Computed values

YTaSi (P4/nmm, tetragonal) was studied in r2SCAN (remark: metallic, and in good metals electrons carry most of the heat), where its Pugh's ratio B/G equals 1.82, its v_l equals 4.95 km s⁻¹, its shear wave velocity equals 2.79 km s⁻¹, its Debye sound velocity v_D equals 3.10 km s⁻¹, its θ_D equals 336 K and its minimum lattice thermal conductivity equals 0.78 W m⁻¹ K⁻¹. Within r2SCAN, CuAu3Al (Cmcm, orthorhombic) (remark: metallic, and in good metals electrons carry most of the heat) is found to have a Pugh's ratio B/G of 5.62, a v_l of 3.58 km s⁻¹, a shear wave velocity of 1.36 km s⁻¹, a Debye sound velocity v_D of 1.54 km s⁻¹, a θ_D of 183 K and a minimum lattice thermal conductivity of 0.56 W m⁻¹ K⁻¹. Within r2SCAN, PbZrO4 (I41md, tetragonal) is found to have a Pugh's ratio B/G of 2.47, a v_l of 6.07 km s⁻¹, a shear wave velocity of 3.11 km s⁻¹, a Debye sound velocity v_D of 3.49 km s⁻¹, a θ_D of 437 K and a minimum lattice thermal conductivity of 1.2 W m⁻¹ K⁻¹. BaSr6Mg (Amm2, orthorhombic) was studied in r2SCAN (remark: metallic, and in good metals electrons carry most of the heat), where its Pugh's ratio B/G equals 2.27, its v_l equals 2.66 km s⁻¹, its shear wave velocity equals 1.40 km s⁻¹, its Debye sound velocity v_D equals 1.57 km s⁻¹, its θ_D equals 125 K and its minimum lattice thermal conductivity equals 0.22 W m⁻¹ K⁻¹. YCuOTe (P4/nmm) was studied in r2SCAN, where its Pugh's ratio B/G equals 2.62, its v_l equals 4.32 km s⁻¹, its shear wave velocity equals 2.17 km s⁻¹, its Debye sound velocity v_D equals 2.44 km s⁻¹, its θ_D equals 274 K and its minimum lattice thermal conductivity equals 0.69 W m⁻¹ K⁻¹. Within r²SCAN+U+rVV10, Mn3PtO8 (R-3m, rhombohedral) is found to have a Pugh's ratio B/G of 1.58, a v_l of 4.86 km s⁻¹, a shear wave velocity of 2.85 km s⁻¹, a Debye sound velocity v_D of 3.16 km s⁻¹, a θ_D of 425 K and a minimum lattice thermal conductivity of 1.2 W m⁻¹ K⁻¹. Within r2SCAN, TiNb2C3 (C2/m, monoclinic) (remark: metallic, and in good metals electrons carry most of the heat) is found to have a Pugh's ratio B/G of 1.39, a v_l of 9.19 km s⁻¹, a shear wave velocity of 5.57 km s⁻¹, a Debye sound velocity v_D of 6.15 km s⁻¹, a θ_D of 826 K and a minimum lattice thermal conductivity of 2.3 W m⁻¹ K⁻¹. Rb3FeO3 (C2/m, monoclinic) was studied in r²SCAN+U, where its Pugh's ratio B/G equals 2.58, its v_l equals 3.76 km s⁻¹, its shear wave velocity equals 1.90 km s⁻¹, its Debye sound velocity v_D equals 2.13 km s⁻¹, its θ_D equals 233 K and its minimum lattice thermal conductivity equals 0.57 W m⁻¹ K⁻¹. NdCrOS2 (C2/m, monoclinic) was studied in r2SCAN, where its Pugh's ratio B/G equals 1.83, its v_l equals 6.06 km s⁻¹, its shear wave velocity equals 3.41 km s⁻¹, its Debye sound velocity v_D equals 3.79 km s⁻¹, its θ_D equals 441 K and its minimum lattice thermal conductivity equals 1.1 W m⁻¹ K⁻¹. Within r²SCAN+rVV10, BaSr2S3 (Immm, orthorhombic) is found to have a Pugh's ratio B/G of 1.61, a v_l of 4.91 km s⁻¹, a shear wave velocity of 2.86 km s⁻¹, a Debye sound velocity v_D of 3.18 km s⁻¹, a θ_D of 307 K and a minimum lattice thermal conductivity of 0.63 W m⁻¹ K⁻¹. Within r2SCAN, ScPtZnAl (F-43m, cubic) (remark: metallic, and in good metals electrons carry most of the heat) is found to have a Pugh's ratio B/G of 3.49, a v_l of 4.62 km s⁻¹, a shear wave velocity of 2.11 km s⁻¹, a Debye sound velocity v_D of 2.37 km s⁻¹, a θ_D of 281 K and a minimum lattice thermal conductivity of 0.78 W m⁻¹ K⁻¹. Ca2Sc2Sb2O (I4/mmm) was studied in r2SCAN (remark: metallic, and in good metals electrons carry most of the heat), where its Pugh's ratio B/G equals 1.82, its v_l equals 5.10 km s⁻¹, its shear wave velocity equals 2.87 km s⁻¹, its Debye sound velocity v_D equals 3.19 km s⁻¹, its θ_D equals 336 K and its minimum lattice thermal conductivity equals 0.75 W m⁻¹ K⁻¹. BaMnIrO6 (P312, trigonal) was studied in r²SCAN+U, where its Pugh's ratio B/G equals 2.49, its v_l equals 5.07 km s⁻¹, its shear wave velocity equals 2.59 km s⁻¹, its Debye sound velocity v_D equals 2.90 km s⁻¹, its θ_D equals 355 K and its minimum lattice thermal conductivity equals 0.96 W m⁻¹ K⁻¹. Within r2SCAN, MnCo3Zn (Cmcm, orthorhombic) (remark: metallic, and in good metals electrons carry most of the heat) is found to have a Pugh's ratio B/G of 2.00, a v_l of 5.62 km s⁻¹, a shear wave velocity of 3.08 km s⁻¹, a Debye sound velocity v_D of 3.43 km s⁻¹, a θ_D of 450 K and a minimum lattice thermal conductivity of 1.3 W m⁻¹ K⁻¹. Within r2SCAN, CaZn3Si (Imma, orthorhombic) (remark: metallic, and in good metals electrons carry most of the heat) is found to have a Pugh's ratio B/G of 1.71, a v_l of 5.03 km s⁻¹, a shear wave velocity of 2.89 km s⁻¹, a Debye sound velocity v_D of 3.21 km s⁻¹, a θ_D of 363 K and a minimum lattice thermal conductivity of 0.87 W m⁻¹ K⁻¹. Within r2SCAN, SrAl2As2O7 (R32, rhombohedral) is found to have a Pugh's ratio B/G of 2.63, a v_l of 5.48 km s⁻¹, a shear wave velocity of 2.75 km s⁻¹, a Debye sound velocity v_D of 3.09 km s⁻¹, a θ_D of 370 K and a minimum lattice thermal conductivity of 0.99 W m⁻¹ K⁻¹.